monoclinic ZrO2 [P21/c], C on O's site next to Sc on Zr's site, charge 0, spin 1/2, on the O site with 3 Zr at a mean 2.09 Å, about C1 symmetry, nucleus: Zr with 6 O at 2.11 to 2.29 Å and 1 C at 2.22 Å, 2.22 Å from the atom with the most spin by DD-PBE0 on HSE06 geometries (remark: this charge is never the stable one) → ⁹¹Zr nuclear quadrupole coupling constant (NQCC) -35.4 MHz, Voronoi spin population of the atom 0.017 electrons